{"compound": "Au", "space_group": "Pm-3n", "method": "r²SCAN", "D_calc [g/cc]": 17.99, "signed distance to the hull of all other phases (positive above) [meV atom⁻¹]": 125, "cohesive energy Ec [eV per atom]": 3.27, "D(EF) [per eV per atom]": 0.26, "lab value": "Au (Fm-3m): density = 19.32 g/cm³ (cast), cohesive energy = 3.78 eV per atom (0 K)"}
{"compound": "Ca2Mg2CuP3", "space_group": "P63/mmc", "method": "r2SCAN+rVV10", "D_calc [g/cc]": 2.96, "signed distance to the hull of all other phases (positive above) [meV atom⁻¹]": 15, "cohesive energy Ec [eV per atom]": 3.93}
{"compound": "Zn2NiSeO6", "space_group": "R3", "method": "r2SCAN+U", "D_calc [g/cc]": 6.15, "signed distance to the hull of all other phases (positive above) [meV atom⁻¹]": 76}
{"compound": "Heusler Co2MnSi", "method": "r²SCAN", "D_calc [g/cc]": 7.67, "signed distance to the hull of all other phases (positive above) [meV atom⁻¹]": -67, "cohesive energy Ec [eV per atom]": 4.81, "D(EF) [per eV per atom]": 0.28}
{"compound": "AgGaSnS4", "space_group": "I-4", "method": "r²SCAN", "D_calc [g/cc]": 4.15, "signed distance to the hull of all other phases (positive above) [meV atom⁻¹]": 26, "cohesive energy Ec [eV per atom]": 3.52}
{"compound": "TaBe", "space_group": "Cmcm", "method": "r²SCAN", "D_calc [g/cc]": 12.09, "signed distance to the hull of all other phases (positive above) [meV atom⁻¹]": 13, "cohesive energy Ec [eV per atom]": 6.09, "D(EF) [per eV per atom]": 0.60}
{"compound": "hexagonal YGaO3", "space_group": "P63cm", "method": "r2SCAN+rVV10", "D_calc [g/cc]": 5.63, "signed distance to the hull of all other phases (positive above) [meV atom⁻¹]": 39, "cohesive energy Ec [eV per atom]": 6.24}
{"compound": "BiCd2O2(AsO4)", "space_group": "Cmc21", "method": "r²SCAN", "D_calc [g/cc]": 7.09, "signed distance to the hull of all other phases (positive above) [meV atom⁻¹]": -26, "cohesive energy Ec [eV per atom]": 3.84}